We ran r2SCAN+rVV10 on wz-Al0.75Sc0.25N:Zn,Zr with 2.08% Zn and 2.08% Zr as percentages of all cation sites (zero stress, one Al34Sc12ZrZnN48 special quasirandom structure (SQS), single-domain) (remark: this method missed its lab check) and found that its piezoelectric charge constant d33 is 15.0 pm/V, its piezoelectric charge constant d31 is -5.6 pm/V, its piezoelectric charge constant d15 is -2.8 pm/V and its effective piezoelectric coefficient d33,f of a clamped film along c is 9.06 pm/V.
When wurtzite AlN with Y on 16.7% of the cation sites, with the dopants confined to every second basal plane (stress-free, Al40Y8N48 cell, single domain) is calculated with DFT-LDA (remark: the same calculation in r2SCAN+rVV10 missed its lab check), the piezoelectric charge constant d33 is 9.5 pm/V, the piezoelectric charge constant d31 is -4.0 pm/V, the piezoelectric charge constant d15 is -5.2 pm/V and the effective piezoelectric coefficient d33,f of a clamped film along c is 6.05 pm/V.
We ran GGA-PBEsol on wz-AlN:Zn,Zr with 16.7% Zn and 16.7% Zr as percentages of all cation sites (zero stress, one Al32Zn8Zr8N48 special quasirandom structure (SQS), single-domain) (remark: the same calculation in r2SCAN+rVV10 missed its lab check) and found that its piezoelectric charge constant d33 is 15.1 pm/V, its piezoelectric charge constant d31 is -5.9 pm/V, its piezoelectric charge constant d15 is -4.0 pm/V and its effective piezoelectric coefficient d33,f of a clamped film along c is 9.18 pm/V.
We ran r2SCAN+rVV10 on wz-AlN:Zn,W with 12.5% Zn and 4.17% W as percentages of all cation sites (zero stress, one Al40Zn6W2N48 special quasirandom structure (SQS), single-domain) (remark: this method missed its lab check) and found that its piezoelectric charge constant d33 is 6.6 pm/V, its piezoelectric charge constant d31 is -2.6 pm/V, its piezoelectric charge constant d15 is -2.8 pm/V and its effective piezoelectric coefficient d33,f of a clamped film along c is 4.83 pm/V.
When polar orthorhombic (Pca21) Hf0.75Zr0.25O2 with Sr on 6.25% of the cation sites and compensating vacancies on 3.12% of the O sites (stress-free, one quasi-random Hf23Zr7Sr2O62 cell, single domain, axis 1 the long one and 3 along the polarization as counted from fluorite) is calculated with r²SCAN (remark: not checked against measurements), the piezoelectric charge constant d33 is -1.8 pm/V, the piezoelectric charge constant d31 is -2.4 pm/V, the piezoelectric charge constant d32 is -3.3 pm/V, the piezoelectric charge constant d15 is -4.7 pm/V, the piezoelectric charge constant d24 is 5.5 pm/V and the effective piezoelectric coefficient d33,f of a clamped film along c is -3.61 pm/V.
When Zr-doped o-HfO2 (Pca2₁) at 25% of the cation sites, with the dopants layered in successive adjacent cation planes perpendicular to a (cell and ions relaxed to zero stress, Hf24Zr8O64 cell, single-domain state, 1 along the long axis, 3 along P measured from the fluorite phase) is calculated with r²SCAN (remark: not checked against measurements), the piezoelectric charge constant d33 is -1.7 pm/V, the piezoelectric charge constant d31 is -3.6 pm/V, the piezoelectric charge constant d32 is -2.0 pm/V, the piezoelectric charge constant d15 is -3.2 pm/V, the piezoelectric charge constant d24 is 6.9 pm/V and the effective piezoelectric coefficient d33,f of a clamped film along c is -3.30 pm/V.
We ran r²SCAN on In,Ta-codoped polar orthorhombic Hf0.5Zr0.5O2 (Pca2₁) with 3.12% In and 3.12% Ta on the cation sites (zero stress, single Hf15Zr15InTaO64 SQS, single domain, axis 1 ∥ long axis, axis 3 ∥ P (fluorite reference)) (remark: not checked against measurements) and found that its piezoelectric charge constant d33 is -1.7 pm/V, its piezoelectric charge constant d31 is -4.6 pm/V, its piezoelectric charge constant d32 is -2.1 pm/V, its piezoelectric charge constant d15 is -3.9 pm/V, its piezoelectric charge constant d24 is 7.4 pm/V and its effective piezoelectric coefficient d33,f of a clamped film along c is -3.62 pm/V.
When Gd,Ce-codoped polar orthorhombic (Pca2_1) Hf0.5Zr0.5O2 with Gd on 6.25% and Ce on 3.12% of the cation sites and compensating vacancies on 1.56% of the O sites (zero stress, single Zr15Hf14Gd2CeO63 SQS, single domain, axis 1 ∥ long axis, axis 3 ∥ P (fluorite reference)) is calculated with HSE (remark: not checked against measurements), the piezoelectric charge constant d33 is -1.5 pm/V, the piezoelectric charge constant d31 is -3.2 pm/V, the piezoelectric charge constant d32 is -2.2 pm/V, the piezoelectric charge constant d15 is -2.9 pm/V, the piezoelectric charge constant d24 is 7.0 pm/V and the effective piezoelectric coefficient d33,f of a clamped film along c is -3.11 pm/V.